{"compound": "NaTl2InF6", "space_group": "Fm-3m", "system": "(100) surface", "method": "DFT-r2SCAN", "surface energy σ [J/m^2]": 0.34}
{"compound": "CsCu4S3", "space_group": "P4/mmm", "system": "(102) surface", "method": "DFT-r2SCAN", "surface energy σ [J/m^2]": 0.24}
{"compound": "MgBeSi2P4", "space_group": "I-4", "method": "a photovoltaic cell's simulation (drift-diffusion, with HSE06's gap and AMSET on r2SCAN's bands)", "PCE under the lamp [%]": 8.9, "J–V curve fill factor under lamp irradiation [%]": 74, "I_sc per watt of incident lamp light [mA/W]": 141, "open-circuit voltage under lamp illumination [V]": 0.86}
{"compound": "Sc4SiN3", "space_group": "P63/mmc, no. 194", "system": "(10-10) surface plane", "method": "DFT-r2SCAN", "surface energy σ [J/m^2]": 1.48}
{"compound": "AgMgGaTe3", "space_group": "Cm, no. 8", "method": "DFT-r2SCAN", "formation enthalpy [eV/atom]": -0.55}
{"compound": "K4BaNb5O15", "space_group": "C2/m", "system": "(100) surface", "method": "DFT-r2SCAN", "WF [eV]": 3.74}
{"compound": "Mg2TiO4 (magnesium orthotitanate)", "space_group": "P4322, no. 95", "observed": "Mg2TiO4 (Fd-3m): formation enthalpy -2164 kJ/mol (298 K)", "method": "DFT-r2SCAN", "formation enthalpy [eV/atom]": -3.16}
{"compound": "Ti4AlSb2", "space_group": "I4/mcm, no. 140", "method": "DFT-r2SCAN", "remark": "the magnetic order is undecided", "maximum local moment m_max [μ_B]": 0.71, "magnetic polarization J [T]": 0.32, "magnitude of the spin polarisation of the Fermi-level density of states [%]": 24, "E(lowest non-FM order) − E(FM) [meV per magnetic atom]": 3}